Calculated properties

According to r²SCAN+rVV10 with PBEsol's Born charges and ε∞, perovskite SrHfO₃ with 1 Zn_Hf and 2 Ta_Hf substitutions in 8 formula units (most stable ordering found, relaxed to zero stress, space group P-1, pc axes ordered a ≤ b ≤ c, single domain at 0 K, clamped lattice) (remark: this method missed its lab check) has a mean static permittivity of 32.3, a static permittivity along a of 32.1, a static permittivity along b of 33.2 and a static permittivity along c of 31.6.

At the r²SCAN molecular dynamics level, a knocked-on antimony atom in cubic gallium antimonide in F-43m, #216 (PKA bonded to 4 Ga, 144-atom supercell, T = 0 K, recoil about 3° off [110] and 33° from the direction to a bonded neighbor, impact parameter 0.2 Å with the Sb atom 4.3 Å ahead) (remark: not checked against measurements) shows a threshold displacement energy (for any lasting damage) of 15.0 eV and a threshold displacement energy (for a Frenkel pair, not necessarily of the struck atom) of 15.0 eV.

At the DFT (r2SCAN) level, Zn₂SnO₄ (P₄₁₂₂), with 12.5% of Sn replaced by Mo (1.5 × 10^21 cm^-3) (neutral dopants arranged periodically, cell fixed to the undoped r2SCAN cell) (remark: not checked against measurements) shows a mean linear lattice strain if the cell were freed of -0.085 %, a lattice strain along c if the cell were freed of 0.149 %, a lattice strain perpendicular to c if the cell were freed of -0.202 %, a linear lattice strain per dopant density of -0.55 Å³ and a calculated change in the band gap from the dopants' lattice strain alone of 0.003 eV.

According to r²SCAN ΔSCF on HSE06 geometries, an O atom (bonded to 2 Si at 1.61 to 1.62 Å with an angle of 156°; 3.1 Å from the defect's centre; 2.0 Å into the amorphous SiO2 from the interface at the C face (000-1) of 4H-SiC) at a C dangling bond (backed by three Si) with P in place of the C (charge 0; 0.3 Å into the 4H-SiC from the interface at the C face (000-1) of 4H-SiC) in a stack of SiO2 on the polar faces of 4H-SiC (remark: atoms' shifts narrowly missed their lab check; one small model of the interface) has a core-level O 1s binding-energy shift (relative to the same atom without the defect) of -0.19 eV.

At the PBE0-D3(BJ)//ωB97X-D3(BJ) level, the gas-phase silylation MoCp2Cl2 + SiH4 → Mo(SiH3)CpCl2 + CpH (remark: not checked against measurements) shows a reaction enthalpy at 298 K of 91.1 kJ/mol.

At the binary-encounter-Bethe (BEB) theory on Hartree-Fock orbitals with an ωB97M-V threshold level, gaseous GaMe2(tBu) (name: (tert-butyl)dimethylgallium) (remark: this method missed its lab check) shows a peak total electron-impact ionization cross section of 19.9 Å².

According to DFT (r2SCAN), orthorhombic titanium digermanide in Fddd, #70 (C54 phase, b < a < c) has a Bader charge of Ti (on the site beside 10 Ge) of 1.24 e and a Bader charge of Ge (on the site beside 5 Ti and 5 Ge) of -0.62 e.

At the PBEsol ΔSCF on r²SCAN+rVV10 geometries level, a C atom (in C2H5S; bonded to 2 H, C and S) of reacted EtSH (split into C2H5S (on Hf) and H (on O)) on pristine surface of amorphous HfO₂ (adsorbed at an areal density of 0.84/nm²) (remark: its lab check passed, but had no case like this; one small patch, and a learned potential made the glass; other products may be lower) shows a core-level C 1s binding energy (from the vacuum level of the adsorbate-free surface, calibrated to one measured line) of 289.87 eV.

According to TASK, substitutional Ga on the As site near the interface of HfO₂ on GaAs(110) (1.1 Å into the GaAs from interface 1, the upper (110) face of GaAs against HfO₂, site bonded to 3 Ga + 1 Hf) (remark: one site in one model; one charge is only metastable; the same calculation in HSE06 missed its lab check) has a transition level above valence band of GaAs (+2/+1) of -0.52 eV and a transition level above valence band of GaAs (+1/0) of -0.39 eV.

At the DFT (PBEsol) level, tetragonal (P42/nmc) HfO2 with Ga on 9.38% of the cation sites and V on 9.38% of the cation sites (stress-free, one quasi-random Hf26Ga3V3O64 cell) (remark: the same calculation in r2SCAN+rVV10 missed its lab check; the tetragonal cell is distorted, and is tetragonal only on average) shows a mean static permittivity (at fixed strain) of 28.9, a lowest principal static permittivity (at fixed strain) of 18.6, a middle principal static permittivity (at fixed strain) of 28.7 and a highest principal static permittivity (at fixed strain) of 39.3.

At the HSE06 on r²SCAN geometries level, an O atom (bonded to 2 In and 2 Zn; 2.72 Å from the defect) at interstitial H (charge +1; as a hydroxyl; nearest metals Zn at 2.5 Å, In at 2.6 Å, Zn at 2.6 Å, Zn at 2.6 Å and In at 3.0 Å) in amorphous indium zinc oxide with an atomic In:Zn ratio of 1:2 (remark: such values missed their lab check; a learned potential made the glass; includes a lasting rearrangement of the glass) shows a quadrupole coupling C_Q of ¹⁷O of -1.95 MHz.

At the r²SCAN+rVV10 with HSE06 band edges level, P on Se's site in MgZnSe2 in P-4m2 (an ordered alloy, in the growth that favours it most, with chemical potentials relative to the elements of -0.38 eV for P and -1.48 eV for Se) (remark: not checked against measurements) shows a formation energy with Fermi level at valence band top (charge +2) of 1.17 eV, a formation energy with Fermi level at valence band top (charge +1) of 1.36 eV, a formation energy with Fermi level at valence band top (charge 0) of 1.52 eV, a formation energy with Fermi level at valence band top (charge -1) of 2.58 eV and a formation energy with Fermi level in mid gap of 1.11 eV.

According to RPBE//rev-vdW-DF2, the reaction AlH₃I* + Cu* → AlH₂I* + CuH* on Al/Cu-terminated η2-CuAl(001) (axes b < c < a) (remark: this method puts whole depositions too far uphill) has a reaction energy (each species adsorbed separately) of -0.33 eV.

According to r²SCAN+rVV10, the ligand transfer F* + SnCl4 → Cl* + SnFCl3, which hands Cl to a top Zn atom (originally bonded to 5 F) on ZnF2(110) (1.65 nm² cell) has a zero-point correction to the activation barrier (from the adsorbed state) of 0.01 eV, a zero-point correction to the transition-state energy (relative to the separated reactants) of 0.03 eV and a zero-point correction to the adsorption energy before reaction of 0.02 eV.

According to hybrid DFT (HSE06), Nb on Zr's site in monoclinic ZrO2 in P21/c (charge -1, spin 1, about C1 symmetry, nucleus: O with 2 Zr at 2.01 to 2.09 Å and 1 Nb at 2.13 Å, 2.13 Å from the atom with the most spin) has an isotropic ¹⁷O hyperfine coupling a of 3.32 MHz, an axial ¹⁷O hyperfine coupling b (A∥ = a + 2b) of 1.36 MHz, a quadrupole coupling eQVzz/h of ¹⁷O of -1.40 MHz, a field-gradient asymmetry η of 0.39, a net spin on the atom (in its Voronoi cell) of 0.069 electrons and a net s spin on the atom (in its PAW sphere) of -0.001 electrons.

At the DFT (r2SCAN) level, an O atom (bonded to 1 In and 3 Zn; 3.45 Å from the defect) at an O vacancy holding one H (charge -1; as H on metal; the missing O was bonded to 1 In and 2 Zn; nearest metals Zn at 1.6 Å, Zn at 1.8 Å, In at 1.8 Å, Zn at 2.8 Å and In at 2.9 Å) in amorphous In-Ga-Zn oxide (In:Ga:Zn = 1:1:4) (remark: such values missed their lab check; a learned potential made the glass; metals trap two of the electrons, and in HSE06 such forms are almost never as stable as charge +1; the sign means little, as η is near 1) shows a quadrupole coupling C_Q of ¹⁷O of -2.47 MHz and a field-gradient asymmetry η of 0.92.

According to DFT (r2SCAN), an O atom (bonded to 3 Ga; 2.70 Å from the defect) at interstitial H (charge -1; as a hydroxyl; nearest metals Ga at 2.5 Å, Zn at 2.5 Å, Ga at 2.5 Å, Ga at 2.5 Å and Ga at 2.7 Å) in amorphous indium gallium zinc oxide with an atomic ratio of In:Ga:Zn = 1:4:1 (remark: not checked against measurements; a learned potential made the glass; metals trap two of the electrons, and in HSE06 such forms are almost never as stable as charge +1; includes a lasting rearrangement of the glass; without the cell's charged background, about 0.2 eV higher per unit of positive charge; with the core hole its sign may differ) has an initial-state O 1s binding-energy shift (relative to its element's mean in the defect-free film) of 0.21 eV and an initial-state O 1s binding-energy shift (relative to the same atom without the defect) of -0.33 eV.

At the r²SCAN-D4/SMD//B3LYP-D4 level, the aqueous reaction H3PO4 + [Si(O)(OSiH3)3]⁻ → [Si(O)(OSiH3)2(OP(O)(OH)2)]⁻ + SiH3(OH) (1 M in pure H2O, no dissociation, no explicit solvent waters) (remark: checked against only a few measurements) shows a Gibbs energy of reaction at 25 °C of -63.3 kJ/mol.

At the harmonic transition-state theory on optB88-vdW//rev-vdW-DF2 level, the reaction SiI2CH3* → CH3* + SiI2* on Si/Ti-terminated Ti5Si3(0001) (remark: the same calculation in rev-vdW-DF2 missed its lab check on barriers; the program warned about an electronic state) shows a log10 of the forward rate constant in s⁻¹ (200 °C) of -2.3, a log10 of the forward rate constant in s⁻¹ (300 °C) of 0.4, a log10 of the forward rate constant in s⁻¹ (400 °C) of 2.4 and a log10 of the backward rate constant in s⁻¹ (300 °C, per site at unit coverages) of -4.5.

At the ωB97X-D3(BJ) level, gaseous BMe2(NC4H8) (name: dimethyl(pyrrolidino)borane) shows a Hirshfeld charge on the B atom of 0.16 e, a Hirshfeld charge on each methyl ligand of -0.09 e and a Hirshfeld charge on the pyrrolidino ligand of 0.01 e.

According to DFT (PBEsol), diffusion of the pair of substitutional Cl and a vacancy on Al sites along the coincidence interface of Al3Sc(111) with Si-terminated 3C-SiC(111) (matched at 4:13 surface cells, rotated by 13.9°, SiC strained by 4.1% and 4.1%) (remark: the same calculation in r2SCAN missed its lab check; an idealized interface) has a segregation energy from the same defect in bulk Al3Sc (negative if bound) of -1.77 eV.

According to RPBE//rev-vdW-DF2, the reaction CH3NH2* → CH2NH2* + H* on Al-terminated Ni2Al3(10-11) (remark: not checked against measurements) has a reaction energy (each species adsorbed separately) of -0.36 eV.

At the LAK on r²SCAN geometries level, an O atom (of a hydroxyl; neighbours Ga at 2.02 Å (which has 5 O), Ga at 2.03 Å (5 O); H at 0.973 Å; 0.97 Å from the defect) at interstitial H (charge -1; as a hydroxyl; nearest metals Ga at 2.3 Å, Ga at 2.5 Å, Ga at 2.6 Å, Ga at 2.7 Å and Ga at 2.9 Å) in amorphous indium gallium oxide with an atomic In:Ga ratio of 1:5 (remark: such values missed their lab check; a learned potential made the glass; metals trap two of the electrons, and in HSE06 such forms are almost never as stable as charge +1; includes a lasting rearrangement of the glass) shows a quadrupole coupling C_Q of ¹⁷O of -6.00 MHz and a field-gradient asymmetry η of 0.25.

According to LC-ωPBE-D3(BJ)/SMD//B3LYP-D4 with no outer waters, the aqueous conversion of [Hg(NO3)(OH)(H2O)2] (distorted seesaw, singlet, ligand bound by 1 O) to [Hg(NO3)(OH)] (linear, singlet, ligand bound by 1 O) (balanced by liquid water; ligand, in any protonation state: nitrate) (remark: not checked against measurements) has a standard Gibbs energy change at 25 °C of -15.8 kJ/mol.

At the r²SCAN ΔSCF on r²SCAN+rVV10 geometries level, an O atom (in OH; bonded to H, and to In of the surface) of the adsorbed product of the step H2O → OH* + H* (H2O dissociates at a bond to H) on clean (110) surface of InAs (adsorbed at an areal density of 0.64/nm²) (remark: not checked against measurements; the product may have lower forms) shows a core-level O 1s binding-energy shift (relative to O bonded to 2 H in gaseous H2O) of -5.42 eV, an initial-state part of the O 1s shift (relative to O bonded to 2 H in gaseous H2O) of -1.32 eV and a final-state (screening) part of the O 1s shift (relative to O bonded to 2 H in gaseous H2O) of -4.10 eV.

According to ωB97M-V/SMD//B3LYP-D4, the intermediate state in Ge-Si bond cleavage by HF(aq) in SiGe modeled as the cluster GeH₂(SiH₃)-SiH₃ (1 further explicit water, etchant at 1 mol/L, direct path with no adduct; at this point: with the bond broken and a new group on the center) has an intrinsic atomic orbital charge on the central Ge of 0.71 e, an intrinsic atomic orbital charge on the leaving Si of -0.28 e and a Ge-F Wiberg bond order (new bond) of 0.53.

At the LAK on r²SCAN geometries level, an O atom (bonded to 3 Ga and 1 Zn; to 2 Ga and 1 Zn without the defect; 2.89 Å from the defect) at interstitial H (charge -1; as a hydroxyl; nearest metals Zn at 2.2 Å, Ga at 2.6 Å, Ga at 2.7 Å, Ga at 2.8 Å and Ga at 2.9 Å) in amorphous Ga-Zn oxide (Ga:Zn = 5:1) (remark: such values missed their lab check; a learned potential made the glass; metals trap two of the electrons; includes a lasting rearrangement of the glass) shows a quadrupole coupling C_Q of ¹⁷O of -2.78 MHz.

At the harmonic transition-state theory on r²SCAN+rVV10//rev-vdW-DF2 level, the reaction TaF5* + H* → TaF4* + HF* on Si-terminated TaSi2(10-12) precovered with 13.8 H per nm² (1.53 nm² cell) (remark: the same calculation in rev-vdW-DF2 missed its lab check on clean surfaces' barriers; the surface itself rearranges; the barrier may be too high, as the path starts above the reactants' lowest state; the layer rearranges into a higher form than its reference, and a lower one may exist; the barrier may be too low, as DFT didn't follow the whole path; DFT didn't follow the whole path; may be too fast, as any rise to the separated fragments isn't counted) shows a log10 of the forward rate constant in s⁻¹ (200 °C, per site at unit coverages) of -11.2, a log10 of the forward rate constant in s⁻¹ (300 °C, per site at unit coverages) of -7.0 and a log10 of the forward rate constant in s⁻¹ (400 °C, per site at unit coverages) of -4.0.

According to DFT (r2SCAN), a •In≡P2O dangling bond with an added F, near the HfO₂/InP(001) interface with In termination (1.0 Å from interface 2 on the InP side, bottom cation-terminated InP(001) surface in contact with HfO₂) (remark: one site in one model; shallow levels aren't counted; a lower structure may be missing; the passivant doesn't stay bonded at the defect; the defect moves or rebonds away from this site; its depth differs with its charge) has a stable charge with the Fermi level at the VBM of InP of 2 e and a stable charge with the Fermi level at the CBM of InP of 0.00 e.

According to CCSD(T)//ωB97X-D3(BJ), the gas-phase ion-pair formation e⁻ + AlCl(NiPr2) → AlCl⁻ + NiPr2⁺ (rearranged) + e⁻ (remark: not checked against measurements) has a thermochemical threshold energy at 0 K of 6.40 eV.

According to DFT (r2SCAN), a substitutional chlorine impurity (Cl_O) in amorphous In-Ga-Zn-O of composition In:Ga:Zn = 1:1:2 (nearest neighbors of the original O atom: Zn (1.98 Å), In (2.11 Å), Zn (2.13 Å), In (2.21 Å), EF = EC, vs. ½Cl₂ and ½O₂) (remark: a learned potential made the glass; not checked against measurements; one site in one model; includes a lasting rearrangement of the glass) has a formation energy (charge +1) of 1.45 eV.

According to r²SCAN on r²SCAN+rVV10 geometries, a C atom (in C2H6Ga; bonded to 3 H and Ga; one of 2 alike) of the adsorbed product of the step O-H* + GaMe3 → O-GaMe2* + CH4 on dimerized Si(100) (2×1) fully covered by OH/H pairs, one per dimer, with the OH groups in line along one side of the row (adsorbed at an areal density of 0.85/nm²) (remark: the surface is metastable, as it has a lower form; the product may have lower forms) has a Bader charge of C (ground state) of -0.35 e, a Bader charge of C (with the core hole, counting its charge) of -1.19 e, an adsorbate's gain of Bader electrons with the core hole (which overstates the charge transfer) of 0.12 and a range of the initial-state C 1s shifts over the like atoms (highest less lowest) of 0.05 eV.